DFT results

- InGaZnO<sub>4</sub> (amorphous, low density, 5.53 g/cm³), O atom (bonded to 1 In, 1 Ga and 1 Zn; 3.94 Å from the defect) at interstitial H (charge -1; as a hydroxyl; nearest metals Ga at 2.3 Å, Zn at 2.6 Å, In at 2.8 Å, In at 2.8 Å and Zn at 2.9 Å): r²SCAN (remark: such values missed their lab check; a learned potential made the glass; it may ionize in a larger cell; metals trap two of the electrons, and in HSE06 such forms are almost never as stable as charge +1; includes a lasting rearrangement of the glass) C_Q (e²qQ/h) of ¹⁷O 3.87 MHz, η (EFG) 0.69